Computed values

r2SCAN gives Ti2Nb2Sn [R-3m] a highest magnetic moment on any atom of 0.78 Bohr magnetons, a Js of 0.00 T, a magnitude of the spin polarization at the Fermi level of 0.0 % and a min(E_non-FM) − EFM of -29 meV per magnetic atom.
r2SCAN predicts that FeCo2P [I-4] has a highest magnetic moment on any atom of 2.93 Bohr magnetons, a Js of 1.28 T, a magnitude of the spin polarization at the Fermi level of 32 % and a min(E_non-FM) − EFM of 41 meV per magnetic atom.
In experiments on Fe3Co2 (Im-3m), the saturation magnetisation is 2.45 T (film, electrodeposited with 3 g/L reducer additive, unannealed, under 0.8% boron, VSM). r2SCAN gives Fe3Co2 [I4/mmm] a highest magnetic moment on any atom of 3.07 Bohr magnetons, a Js of 2.50 T, a magnitude of the spin polarization at the Fermi level of 22 % and a min(E_non-FM) − EFM of 181 meV per magnetic atom.
r2SCAN gives FeCoOsGe [F-43m] a highest magnetic moment on any atom of 3.11 Bohr magnetons, a Js of 1.14 T, a magnitude of the spin polarization at the Fermi level of 100 % and a min(E_non-FM) − EFM of 166.1 meV per magnetic atom.
In the lab, LiMnCrF6 (phase not stated) shows a saturation moment per atom of 0.456 μB (4.2 K). r2SCAN+U predicts that LiMnCrF6 [P42nm] has a highest magnetic moment on any atom of 4.24 Bohr magnetons, a Js of 0.00 T and a min(E_non-FM) − EFM of -1.2 meV per magnetic atom.
PBE gives Pr5Fe2B6 [R-3m] (remark: 4f moments left out) a highest magnetic moment on any atom of 0.36 Bohr magnetons, a Js of 0.03 T, a magnitude of the spin polarization at the Fermi level of 13 % and a min(E_non-FM) − EFM of 3 meV per magnetic atom.
r2SCAN+U predicts that KBiFe2O5 [P2/c] has a highest magnetic moment on any atom of 3.68 Bohr magnetons, a Js of 0.00 T and a min(E_non-FM) − EFM of -263 meV per magnetic atom.
r2SCAN+U predicts that Sr2BiFeO6 [P21/c] has a highest magnetic moment on any atom of 3.95 Bohr magnetons, a Js of 0.00 T and a min(E_non-FM) − EFM of -80 meV per magnetic atom.
r2SCAN gives BaMn2Ni2As3 [P-4m2] a highest magnetic moment on any atom of 3.69 Bohr magnetons, a Js of 0.53 T, a magnitude of the spin polarization at the Fermi level of 79 % and a min(E_non-FM) − EFM of 5.8 meV per magnetic atom.
r2SCAN+U gives Cs2FeO(PO4) [Cc] a highest magnetic moment on any atom of 3.69 Bohr magnetons, a Js of 0.00 T and a min(E_non-FM) − EFM of -192 meV per magnetic atom.
r2SCAN gives Mg2Co5BeB2 [P4/mbm] (remark: the magnetic order is undecided) a highest magnetic moment on any atom of 1.19 Bohr magnetons, a Js of 0.10 T, a magnitude of the spin polarization at the Fermi level of 6 % and a min(E_non-FM) − EFM of 0.5 meV per magnetic atom.
r2SCAN+U gives LaBi2NiReO9 [P21] (remark: the magnetic order is undecided) a highest magnetic moment on any atom of 1.67 Bohr magnetons, a Js of 0.12 T and a min(E_non-FM) − EFM of 0.0 meV per magnetic atom.